DFT results

WCo4Rh4 [Cm, No. 8] | r2SCAN meta-GGA | density 11.88 g/cm³ | mean distance to the nearest neighbour 2.579 Å | lattice constant a 11.24 Å | lattice constant b 3.671 Å | lattice constant c 7.916 Å | β of the conventional cell 134.7 °
LaHCl2 [R3m, No. 160], neutral vacancy on the chlorine sublattice (VCl) (site 2 of 2), 28-atom cell | rVV10 | mean outward shift of the defect site's first shell of neighbours -0.025 Å | largest shift of a host atom 0.096 Å
RbNaMg2Bi2 [P4mm, No. 99] | r2SCAN meta-GGA | computed band gap 0.63 eV
Sn5SiGe4 [Cm, No. 8] | r2SCAN meta-GGA | mean distance from Ge to its 4 nearest neighbours 2.583 Å | mean distance from Si to its 4 nearest neighbours 2.551 Å
BeHg2ZnSeTe3 [Pm] | HSE06 hybrid DFT | volume 28.6 Å³/atom
RbAgC2(110) [P4/mmm, No. 123], 12.6 Å film | r2SCAN meta-GGA | electron affinity 2.30 eV
V2IrTe6(110) [C2/m, No. 12], 7.7 Å film | HSEsol | work function 5.33 eV
AgCu7 [P2/m, No. 10], gold incorporated on the copper sublattice (AuCu) (site 5 of 5), 1 in 28 | r2SCAN+D3(BJ)-ATM (remark: doubtful: it includes the strain energy of another functional's geometry) | substitution energy -0.10 eV
NbNi [P4/nmm, No. 129] | HSE06 hybrid DFT | bulk modulus 210 GPa
Na2PbGeCl6 [R3, No. 146] | PET-OMAD-S (machine-learned potential) | formation energy -1.32 eV/atom
ZrTaIr2(110) [P4/mmm, No. 123], 8.4 Å film | r2SCAN meta-GGA | mean distance to the nearest neighbour 2.764 Å | distance between the film's outermost nuclei 7.080 Å | shortest distance between two atoms 2.719 Å
BaW4O12 [Im-3m, No. 229] | HSE03 (remark: doubtful: the k-mesh, or the interpolation on it, may be too coarse) | density of states within about 0.4 eV of the Fermi level 0.148 states/eV per atom